Computed values

r2SCAN+U predicts that CuCoInO4 (P4_122) has a net magnetic moment of 0.14 μB per atom.

r2SCANh predicts that GaRuO4 (I4_1md) has a net magnetic moment of 0.00 μB per atom.

r²SCAN gives LiCa2Mn2P3 (Cmcm) a net magnetic moment of 0.00 μB per atom.

r²SCAN gives TiMnB4 (Pbam) (remark: the magnetic order is undecided) a net magnetic moment of 0.00 μB per atom.

r2SCAN+rVV10 gives NaMgHgSbTe (P3m1) a net magnetic moment of 0.00 μB per atom.

r²SCAN predicts that VCr3Ru4Pt3Be3 (Pmm2) (remark: the magnetic order is undecided) has a net magnetic moment of 0.16 μB per atom.

Experiment gives Cu0.5Zn0.5Fe2O4 (alloy, Fd-3m) a saturation moment per atom of 0.671 μB. r2SCAN+U gives CuZnFe4O8 (F-43m) a net magnetic moment of 0.00 μB per atom.

HSEsol gives La6In2BCl (Fm-3m) a net magnetic moment of 0.00 μB per atom.

r²SCAN gives Hf2Mn3Al (P6_3/mmc) (remark: the magnetic order is undecided) a net magnetic moment of 0.00 μB per atom.

r²SCAN predicts that Hf3N4 (Fd-3m) has a net magnetic moment of 0.00 μB per atom.

r²SCAN gives W2RhZn (Pmma) a net magnetic moment of 0.00 μB per atom.

r²SCAN gives ordered Mg0.25Zn0.75S (R3c) a net magnetic moment of 0.00 μB per atom.

r²SCAN gives Sc3GaO4 (R3) a net magnetic moment of 0.01 μB per atom.

Experimentally, NiCr2O4 (spinel, Fd-3m) has a saturation moment per atom of 0.0471 μB (4 K). r2SCAN+U gives NiCr2O4 (Imma) (remark: the magnetic order is undecided) a net magnetic moment of 0.00 μB per atom.

r²SCAN gives CrNiSi2 (R3) a net magnetic moment of 0.00 μB per atom.

r2SCAN+rVV10 predicts that ZnSnSe2 (P3m1) has a net magnetic moment of 0.00 μB per atom.

r2SCAN+U predicts that Na3Li3Cu5F21 (P321) has a net magnetic moment of 0.00 μB per atom.

r²SCAN predicts that Ag3GaSiO5 (P-1) has a net magnetic moment of 0.00 μB per atom.

r2SCAN+U gives CoPd2ZrO6 (C2/c) a net magnetic moment of 0.00 μB per atom.

r²SCAN predicts that Ni8Be3AlSi4 (R3) has a net magnetic moment of 0.00 μB per atom.

r²SCAN predicts that MnCoGe2 (Pmmm) (remark: the magnetic order is undecided) has a net magnetic moment of 0.36 μB per atom.

vdW-DF-cx predicts that BaSbSe2S (P2_1/c) has a net magnetic moment of 0.00 μB per atom.

r²SCAN gives ZrVGe (P-62m) a net magnetic moment of 0.00 μB per atom.

r2SCAN+rVV10 predicts that CrMo4O15 (P1) has a net magnetic moment of 0.00 μB per atom.

r²SCAN gives ScWP (Pnma) a net magnetic moment of 0.00 μB per atom.

r2SCAN+U gives Na3Os3Mo5O24 (R3) (remark: the magnetic order is undecided) a net magnetic moment of 0.03 μB per atom.

r2SCAN+rVV10 gives Mg3Sb2As4 (R-3m) a net magnetic moment of 0.00 μB per atom.

r2SCAN+U gives Mn2V2O7 (Fdd2) (remark: the magnetic order is undecided) a net magnetic moment of 0.91 μB per atom.

HSE06 gives Lu2Cr7N9 (C2/m) a net magnetic moment of 0.00 μB per atom.

r2SCANh gives Na5ReO6 (C2/m) a net magnetic moment of 0.00 μB per atom.

r2SCANh gives perovskite ScVO3 a net magnetic moment of 0.00 μB per atom.

PBEsol predicts that Ba2V5As5 (I4/m) has a net magnetic moment of 0.00 μB per atom.